Computed values

fluorite CaF2 | r2SCAN+rVV10 | shear modulus 45 GPa | Young's modulus 117 GPa [lab value: shear modulus = 43.1 GPa (273.1 K, Hill average of single-crystal constants), Young's modulus = 110 GPa]
SnSO4 [Pnma] | DFT (r2SCAN) | shear modulus 8 GPa | Young's modulus 20 GPa